[HSE06] double perovskite Ca2AlTaO6, S atom occupying an O lattice site (SO) (site 1 of 3), site fraction 1/24: substitution energy E_sub = 4.80 eV
[r2SCAN] Ca4InSb [P4/mmm], Sn atom occupying a Sb lattice site (SnSb), site fraction 1/4: substitution energy E_sub = 1.16 eV
[r2SCAN] Sn3Se4, Ga atom occupying a Sn lattice site (GaSn) (site 1 of 2) in a sheet, site fraction 1/12 (remark: doubtful: the cells may differ in a second way, such as a distortion that only some of them made, so their differences needn't come from the stated change): substitution energy E_sub = -0.50 eV
[r2SCAN+D3(BJ)] Ag2Bi2O2SSe [P4mm], Cl atom occupying a S lattice site (ClS), site fraction 1/4: substitution energy E_sub = 0.14 eV